Simulation summary

Ni5Pt (space group P-62m, No. 189) by SevenNet-0 (machine-learned potential) => enthalpy of formation -0.03 eV/atom
InAuF5 (space group P4/n, No. 85) by HSE06+D3(BJ) => enthalpy of formation -1.57 eV/atom
GeBi2S2Te2 (space group Pmm2, No. 25) by r2SCAN+SOC => enthalpy of formation -0.09 eV/atom
PtZnF6 (space group P-31c, No. 163) by DFT-LDA (remark: doubtful: it includes the strain energy of another functional's geometry) => enthalpy of formation -1.93 eV/atom